First-principles data

According to HSE06, SrScO3 in Pm-3m has a volume of 14 Å³ per atom.
At the PBEsol level, Ag4CuIn in F-43m shows a volume of 18 Å³ per atom.